Simulation summary

Formula, Space group, Case, Functional, Remark, Result
Cl₆Cs₂SnSr, No. 225, -, DFT-r2SCAN, -, calculated min. direct gap 3.920 eV
CsCl-type iron monosilicide, -, (110) in-plane biaxial strain of -1%, DFT (LDA), "doubtful: the average over energy may be far from the value at the Fermi level itself, and can even change the other way", electronic density of states near the Fermi level (within about 0.2 eV) 0.362 states/eV per atom
Cu₄NiSn, No. 216, using the AuCu₄Sn cell parameters, DFT-HSE06, -, calculated E_gap 0.00 eV
CInLaTi₂, No. 123, -, DFT-r2SCAN, -, E_f -0.28 eV/atom
rock-salt zinc monoselenide, -, -, r2SCAN+D3(BJ), doubtful: it includes the strain energy of another functional's geometry, relative energy vs. the sphalerite-type polymorph 295.9 meV/atom
ordered Ba₂Mg₀.₅Zn₀.₅, No. 123, -, DFT-PBEsol, -, electronic density of states near the Fermi level (within about 0.2 eV) 1.090 states/eV per atom; isotropic shear modulus μ (Hill approximation) 10.42 GPa; Hill-averaged Young's modulus 25.08 GPa; stiffness matrix element C11 28.45 GPa; stiffness matrix element C12 6.93 GPa; stiffness matrix element C13 8.50 GPa
ordered TaTiGe₀.₅Si₀.₅, No. 99, -, DFT-PBEsol, -, room-temperature resistivity 18.0 μΩ·cm
AuInS₂, No. 166, "uniaxial ε_[0001] = +2%, ε⊥ = 0", LAK, -, calculated min. direct gap 1.638 eV
Cl₃K₂Tl, No. 71, (100) in-plane biaxial strain of +1%, SevenNet-0 (machine-learned potential), without LO-TO splitting, highest-frequency Γ mode without LO–TO splitting 130 cm⁻¹
Pd₃Zn, No. 221, -, DFT-HSE06, -, lowest optical-branch frequency at the BZ center (negative for an imaginary mode) 131.6 cm⁻¹
CdIn₂O₆Sn, No. 148, -, TM, -, conduction-band effective mass 0.17 m_0
CuHfMoTi, No. 99, using the HfTiMoPd cell parameters, DFT-PBEsol, -, electronic density of states near the Fermi level (within about 0.2 eV) 0.933 states/eV per atom; Fermi-surface average of vF 3.457 10⁵ m/s
NaSSeY, No. 160, -, PBEsol+D3(BJ)+SOC, -, atomic volume 22.3 Å³ per atom
Ca₃S₂Se, No. 71, -, DFT-r2SCAN, doubtful, conduction-band effective mass 0.42 m_0
Co₂GeNiSi, No. 187, pressurized to 3 GPa, DFT-PBEsol, -, atomic volume 11.8 Å³ per atom
CrIrTa₂, No. 123, (001) in-plane biaxial strain of -3.6%, AM05, -, electronic density of states near the Fermi level (within about 0.2 eV) 0.642 states/eV per atom; Fermi-surface average of vF 3.540 10⁵ m/s